Crystal  Space group  Method  Result  experiment
post-perovskite calcium metastannate  -  r2SCAN  volumetric mass density 5.64 g cm⁻³; atomisation energy per atom 5.24 eV atom⁻¹  CaSnO3 (perovskite type, Pnma): density = 5.572 g/cm³ (X-ray cell volume)
hafnium(IV) silicate (HfSiO$_{4}$)  No. 141  r2SCAN+rVV10  volumetric mass density 6.99 g cm⁻³; decomposition energy ΔE$_{d}$ (compound minus competing phases) -50 meV per atom; atomisation energy per atom 7.33 eV atom⁻¹  density = 6.97 g/cm³ (hafnon (zircon type))
SrCaN  No. 166  optB86b-vdW  volumetric mass density 3.04 g cm⁻³; decomposition energy ΔE$_{d}$ (compound minus competing phases) 18 meV per atom; D(E$_{F}$) 0.31 per eV per atom  -
Sr2ZrGeO6  I4/m  r2SCAN  volumetric mass density 5.82 g cm⁻³; decomposition energy ΔE$_{d}$ (compound minus competing phases) 3 meV per atom; atomisation energy per atom 6.07 eV atom⁻¹  -
rubidium dititanate (Rb$_{2}$Ti$_{2}$O$_{5}$)  No. 12  r2SCAN+rVV10  volumetric mass density 3.91 g cm⁻³; decomposition energy ΔE$_{d}$ (compound minus competing phases) -2 meV per atom; atomisation energy per atom 5.81 eV atom⁻¹  -
TiPtAu2  Pmmn  r2SCAN  volumetric mass density 16.27 g cm⁻³; decomposition energy ΔE$_{d}$ (compound minus competing phases) 53 meV per atom; atomisation energy per atom 4.81 eV atom⁻¹; D(E$_{F}$) 0.52 per eV per atom  -
tetragonal Zn2KAs2  I4/mmm, #139  rev-vdW-DF2  volumetric mass density 4.62 g cm⁻³; D(E$_{F}$) 0.34 per eV per atom  -
Cs5Pb3F11  Ima2  r2SCAN  volumetric mass density 5.44 g cm⁻³; decomposition energy ΔE$_{d}$ (compound minus competing phases) 4 meV per atom; atomisation energy per atom 3.87 eV atom⁻¹  -